Q: What does r²SCAN give for the 197Au Mössbauer spectrum of AuMnCr2N (Pmm2)?
A: The electric quadrupole splitting at the gold nucleus is 0.65 mm/s, the Vzz(Au) is 5.34 ×10²¹ V/m² and the electric field gradient asymmetry η at the gold nucleus is 0.98.